Simulation summary

r²SCAN+rVV10 run on otherwise hydrogen-terminated Si(110) surface, reaction GeCl3* + H* → GeCl2* + HCl(g) (elimination from an adsorbed fragment; the group's Cl leaves with the other site's H) at two bonded surface atoms (Si-GeCl3 and Si-H), lateral cell size 1.25 nm² finished: change in zero-point energy on reaction to the separated products = -0.07 eV
r²SCAN+rVV10 run on otherwise hydrogen-terminated Si(001) 2x1 surface with rebonded SB-type steps, reaction Br* + H* → HBr(g) (recombinative desorption) at the two atoms of the upper terrace's last dimer (Si-Br and Ge-H), lateral cell area of 4.73 nm² finished: ZPE contribution to the reaction energy, taken to the separated products = -0.08 eV
r²SCAN+rVV10 run on (0001) surface of fluorinated α-Al₂O₃, 10.2 F atoms/nm², ligand transfer F* + Ga(CH3)3 → CH3* + GaF(CH3)2, which hands CH3 to a top Al atom (originally bonded to 2 O and 2 F), A = 1.37 nm² per surface cell (remark: the starting site has a lower form) finished: ZPE correction to the reaction energy (separated reactants → separated products) = 0.00 eV